We ran CCSD(T)//ωB97X-D3(BJ) on the gas-phase ion-pair formation e⁻ + WFCl2 → WCl2⁺ + F⁻ + e⁻ (remark: not checked against measurements) and found that its thermodynamic threshold (T = 0 K) is 10.32 eV.
When the gas-phase EI fragmentation pathway Mo(CO)3(PH3) + e⁻ → [Mo(CO)2(PH3)]⁺ + CO + 2e⁻ is calculated with PBE0-D3(BJ)//ωB97X-D3(BJ) (remark: not checked against measurements; a ground state's spin is unsure), the thermodynamic threshold (T = 0 K) is 9.19 eV.
When the formation of the PH3⁺/InH3⁻ ion pair in electron collisions with free InH3(PH3) molecules is calculated with CCSD(T)//ωB97X-D3(BJ) (remark: not checked against measurements), the thermodynamic threshold (T = 0 K) is 9.64 eV.
When the gas-phase dissociative electron attachment e⁻ + InH(OiPr) → In(OiPr)⁻ + H is calculated with B2GP-PLYP-D3(BJ)//ωB97X-D3(BJ) (remark: not checked against measurements), the thermodynamic threshold (T = 0 K) is 0.58 eV.
When the gas-phase dissociative ionization e⁻ + Si2H5(NiPr2) → SiH3SiH2N(CH(CH3)2)CHCH3 + CH3⁺ + 2 e⁻ (parent molecule: (diisopropylamino)disilane) is calculated with PBE0-D3(BJ)//ωB97X-D3(BJ) (remark: not checked against measurements), the thermodynamic threshold (T = 0 K) is 13.24 eV.
When the gas-phase DEA reaction MoI4 + e⁻ → MoI3⁻ + I is calculated with ωB97M-V//ωB97X-D3(BJ) (remark: not checked against measurements; unsure, as CCSD(T) disagrees), the thermodynamic threshold (T = 0 K) is -1.13 eV.
We ran ωB97M-V//ωB97X-D3(BJ) on the gas-phase ion-pair formation e⁻ + Si(CH2tBu)(OMe)3 → Si(OMe)3⁻ + CH2tBu⁺ (rearranged) + e⁻ (remark: not checked against measurements) and found that its thermodynamic threshold (T = 0 K) is 8.96 eV.
We ran r²SCAN-D4//ωB97X-D3(BJ) on the gas-phase dissociative electron attachment e⁻ + AlMeBr → AlBr⁻ + CH3 (remark: not checked against measurements) and found that its thermodynamic threshold (T = 0 K) is 1.16 eV.
When the gas-phase dissociative ionization e⁻ + GaMe2(tBu) → GaMe2⁺ + tBu + 2 e⁻ is calculated with B2GP-PLYP-D3(BJ)//ωB97X-D3(BJ) (remark: not checked against measurements), the thermodynamic threshold (T = 0 K) is 8.62 eV.
When the gas-phase DEA channel NCl2Br + e⁻ → NClBr⁻ (as loosely bound fragments) + Cl is calculated with ωB97M-V//ωB97X-D3(BJ) (remark: not checked against measurements), the thermodynamic threshold (T = 0 K) is -0.73 eV.
When the gas-phase dissociative electron attachment e⁻ + RuCp(CO)2 → Ru(CO)2⁻ + Cp is calculated with B2GP-PLYP-D3(BJ)//ωB97X-D3(BJ) (remark: not checked against measurements), the thermodynamic threshold (T = 0 K) is 2.79 eV.
We ran CCSD(T)//ωB97X-D3(BJ) on the gas-phase dissociative electron attachment e⁻ + HfCl2(NMe2) → HfCl(NMe2) + Cl⁻ (remark: not checked against measurements; the spin-orbit correction may lower a closed shell slightly too much) and found that its thermodynamic threshold (T = 0 K) is 1.56 eV.
We ran B2GP-PLYP-D3(BJ)//ωB97X-D3(BJ) on the gas-phase dissociative ionization e⁻ + GaH(NMe2) → GaH⁺ + NMe2 + 2 e⁻ (remark: not checked against measurements) and found that its thermodynamic threshold (T = 0 K) is 10.09 eV.
When the gas-phase ion-pair formation e⁻ + MoCl(NMe2) → Mo(NMe2)⁺ + Cl⁻ + e⁻ is calculated with CCSD(T)//ωB97X-D3(BJ) (remark: not checked against measurements), the thermodynamic threshold (T = 0 K) is 7.18 eV.
We ran B2GP-PLYP-D3(BJ)//ωB97X-D3(BJ) on the gas-phase dissociative electron attachment e⁻ + SnH2(OMe)2 → SnH2(OMe) + OCH3⁻ (remark: not checked against measurements) and found that its thermodynamic threshold (T = 0 K) is 1.87 eV.
We ran PBE0-D3(BJ)//ωB97X-D3(BJ) on the gas-phase dissociative electron attachment e⁻ + Mo(NtBu)2Me2 → Mo(NtBu)2Me⁻ + CH3 (remark: not checked against measurements; a ground state's spin is unsure) and found that its thermodynamic threshold (T = 0 K) is 1.93 eV.
When the gas-phase dissociative electron attachment e⁻ + Hdmae → (CH3)2NCH2CH2 + OH⁻ (parent molecule: 2-dimethylaminoethanol) is calculated with CCSD(T)//ωB97X-D3(BJ) (remark: not checked against measurements), the thermodynamic threshold (T = 0 K) is 2.28 eV.
When the gas-phase ion-pair formation e⁻ + phenol → Ph⁺ + OH⁻ + e⁻ is calculated with CCSD(T)//ωB97X-D3(BJ) (remark: not checked against measurements), the thermodynamic threshold (T = 0 K) is 11.18 eV.
When the gas-phase dissociative electron attachment e⁻ + GeH3(OMe) → GeH2(OMe) + H⁻ is calculated with ωB97M-V//ωB97X-D3(BJ) (remark: not checked against measurements), the thermodynamic threshold (T = 0 K) is 2.71 eV.
We ran ωB97M-V//ωB97X-D3(BJ) on the gas-phase dissociative electron attachment e⁻ + GeMe2Cl2 → GeMeCl2⁻ + CH3 (remark: not checked against measurements) and found that its thermodynamic threshold (T = 0 K) is 0.46 eV.
We ran CCSD(T)//ωB97X-D3(BJ) on the gas-phase ion-pair formation e⁻ + HfH(NMe2) → HfH⁺ + NMe2⁻ + e⁻ (remark: not checked against measurements; the spin-orbit correction may lower a closed shell slightly too much) and found that its thermodynamic threshold (T = 0 K) is 10.51 eV.
We ran CCSD(T)//ωB97X-D3(BJ) on the gas-phase dissociative electron attachment e⁻ + ReBr3 → ReBr2⁻ + Br (remark: not checked against measurements) and found that its thermodynamic threshold (T = 0 K) is 0.28 eV.
When dissociative attachment (e + PN → P⁻ + N, gas phase) (parent molecule: phosphorus mononitride) is calculated with ωB97M-V//ωB97X-D3(BJ) (remark: not checked against measurements), the thermodynamic threshold (T = 0 K) is 5.50 eV.
When the gas-phase dissociative electron attachment e⁻ + GeHBr → GeH + Br⁻ is calculated with PBE0-D3(BJ)//ωB97X-D3(BJ) (remark: not checked against measurements), the thermodynamic threshold (T = 0 K) is 0.24 eV.